compound  space group  functional  result
HfCoNiZn  F-43m  r²SCAN  hafnium 5d occupation number per atom 3.5; EF-referenced center of mass of the occupied Hf 5d partial DOS -2.69 eV; cobalt 3d occupation number per atom 7.9; EF-referenced center of mass of the occupied Co 3d partial DOS -2.17 eV; nickel 3d occupation number per atom 8.8; EF-referenced center of mass of the occupied Ni 3d partial DOS -2.27 eV
BiLiO8W2  P2/c, monoclinic  r2SCAN shifted to the HSE06 gap + SOC  direct absorption onset at α = 1 μm⁻¹ 3.15 eV; computed onset energy in excess of the band gap Eg 0.18 eV; direct absorption onset at α = 10 μm⁻¹ 3.74 eV; optical absorption coefficient for vertical transitions at a wavelength of 589 nm 0.00 per μm; ideal solar cell efficiency η (thickness L = 0.5 μm, direct absorption) 2.8 %
AlGaZn  I4mm, tetragonal  r²SCAN  main component Vzz of the EFG tensor at Zn -0.58 ×10²¹ V/m²; ηQ(Zn) 0.00; magnitude of the Zn quadrupole coupling constant 1.71 MHz; frequency of the uppermost Zn NQR line 0.512 MHz; main component Vzz of the EFG tensor at Ga -1.21 ×10²¹ V/m²; ηQ(Ga) 0.00
BiCe2Cs3Se6  C2/m, monoclinic  HSE06  computed electronic band gap 3.13 eV
CsF2Li  C2/c, monoclinic  r2SCAN + SOC  magnitude of the valence-band spin splitting 0.00 meV; valence-band linear Rashba/Dresselhaus spin-splitting coefficient 0.00 eV Å; CB spin splitting 0.00 meV; linear spin-splitting coefficient of the conduction band 0.00 eV Å
F2In2O5Sr3  I4/mmm, tetragonal  r²SCAN  effective mass of conduction electrons within the a–b plane 0.30 m0; electron effective mass me* along the c direction 0.55 m0
Co6Ge2Zr3  Im-3m, cubic  r²SCAN  spontaneous magnetization 0.64 T; spin polarization at the Fermi level -63 %
ZrNi9Sb2  P4/mmm  r²SCAN  density of states at the Fermi energy 0.62 per eV per atom
BC3Y3  Cmcm, orthorhombic  r²SCAN  wavelength of the reflectance dip 410 nm; reflectance at the dip minimum 28 %
C4H6O4Zn  P2_1/c, monoclinic  r2SCAN+rVV10  main component Vzz of the EFG tensor at Zn 2.02 ×10²¹ V/m²; ηQ(Zn) 0.78; magnitude of the Zn quadrupole coupling constant 5.95 MHz; frequency of the uppermost Zn NQR line 1.63 MHz
K2PtTe2  Immm  r2SCAN+rVV10 shifted to the HSE06 gap  refractive index in the long-wavelength limit 2.57; ion-clamped dielectric constant 6.62; index of refraction at 589 nm 2.99; long-wavelength birefringence 0.856; birefringence (λ = 589 nm) 1.351; direct absorption onset at α = 1 μm⁻¹ 2.46 eV
CoH3Lu  Cmcm, orthorhombic  r²SCAN  E_hull 15 meV/atom; atomization energy per atom 3.75 eV per atom; volumetric mass density 9.13 g/cm3
CuSi4Ti4  C2/m, monoclinic  r²SCAN  bulk resistivity times mean free path along the axis where the product is largest 22.9 ×10⁻¹⁶ Ω m²
L12 GaPt3  -  r²SCAN  volume-normalized absorption cross section of a small nanosphere in water (400–700 nm) 8.8 μm²/μm³; volume-normalized absorption cross section of a small nanosphere in water (700–1350 nm) 2.8 μm²/μm³
Ba4P2Se  I4_1/amd, tetragonal  HSE06  computed minimum direct band gap 1.39 eV; bandgap calculated with spin–orbit coupling (SOC) 1.38 eV
Ba3Mg7Zn2  R-3m, rhombohedral  r²SCAN  bulk resistivity times mean free path along the axis where the product is largest 26.6 ×10⁻¹⁶ Ω m²
Mn2O12S3  R-3, rhombohedral  r2SCAN+U  V/N 12.8 Å3/atom
AuGaMn  P-6m2, hexagonal  r²SCAN  avg. Bader charge (Mn) 0.86 e; avg. Bader charge (Au) -1.02 e; avg. Bader charge (Ga) 0.16 e
Ag4MgZn3  P4/mmm, tetragonal  r²SCAN  energy width ΔE of the hyperbolic window 0.00 eV; interband ε2 averaged over 800–2500 nm 5.9
CaK2O8S2  R-3m, rhombohedral  HSE06  computed electronic band gap 7.93 eV
Cs3F7Sn  P4/mbm, tetragonal  r2SCAN shifted to the HSE06 gap  direct absorption onset at α = 1 μm⁻¹ 8.42 eV; computed onset energy in excess of the band gap Eg 2.54 eV; direct absorption onset at α = 10 μm⁻¹ 8.67 eV; optical absorption coefficient for vertical transitions at a wavelength of 589 nm 0.00 per μm; ideal solar cell efficiency η (thickness L = 0.5 μm, direct absorption) 0.0 %
AtBrTl2  R-3m, rhombohedral  HSE06  computed minimum direct band gap 2.27 eV; bandgap calculated with spin–orbit coupling (SOC) 1.61 eV; computed lowest direct bandgap including spin-orbit interaction 1.61 eV
BaClLaO2  P4mm, tetragonal  r2SCAN+rVV10 shifted to the HSE06 gap  refractive index in the long-wavelength limit 1.79; ion-clamped dielectric constant 3.21; index of refraction at 589 nm 1.82; long-wavelength birefringence 0.049; birefringence (λ = 589 nm) 0.052; Abbe no. 38
MnRh2Zr3  P4/mmm, tetragonal  r²SCAN  avg. Bader charge (Zr) 1.35 e; avg. Bader charge (Mn) -0.84 e; avg. Bader charge (Rh) -1.61 e